Formula & Theory & Remark & Reaction energy (each species adsorbed separately) [eV] \\
\hline
NH3 + Cl → NH2 + HCl reaction with all species adsorbed on Mo(321) & optB88-vdW//rev-vdW-DF2 & not checked against measurements & 1.50 \\